DFT results

LAK on r2SCAN geometries gives a Ga atom (neighbours O at 1.81, 1.86, 1.88 and 1.90 Å; H at 2.10 Å; nearest metal Zn at 2.97 Å; 2.1 Å from the defect) at interstitial H (charge 0; as H on metal; nearest metals Zn at 1.7 Å, Ga at 2.1 Å, Zn at 2.8 Å, Ga at 3.2 Å and In at 3.4 Å) in melt-quenched amorphous InGaZnO$_{4}$ (quench rate 3 K/ps) (remark: a learned potential made the glass; the isotropic part lacks core polarization; this form is never the stable one in HSE06) an isotropic ⁶⁹Ga hyperfine coupling of -99.0 MHz, a principal ⁶⁹Ga hyperfine value (smallest in size) of -95.0 MHz, a principal ⁶⁹Ga hyperfine value (middle in size) of -100 MHz and a principal ⁶⁹Ga hyperfine value (largest in size) of -102 MHz.
HSE06 on r2SCAN geometries predicts that a Ga atom (neighbours O at 1.83, 1.85 and 1.92 Å; nearest metal Ga at 2.79 Å; 1.84 Å from the defect) with the most spin in its sphere at an O vacancy holding one H (charge 0; as H on metal; the missing O was bonded to 2 Ga and 1 Zn; nearest metals Ga at 1.6 Å, Ga at 1.8 Å, Zn at 2.2 Å, Ga at 2.9 Å and Ga at 3.1 Å) in amorphous gallium zinc oxide with an atomic Ga:Zn ratio of 5:1 (remark: not checked against measurements; a learned potential made the glass; it may ionize in a larger cell; this method's Ga and In couplings were 30 to 70% too small in two measured radicals; the isotropic part lacks core polarization; this form is never the stable one in HSE06) has an isotropic ⁶⁹Ga hyperfine coupling of 3119 MHz, a principal ⁶⁹Ga hyperfine value (smallest in size) of 3044 MHz, a principal ⁶⁹Ga hyperfine value (middle in size) of 3047 MHz and a principal ⁶⁹Ga hyperfine value (largest in size) of 3265 MHz.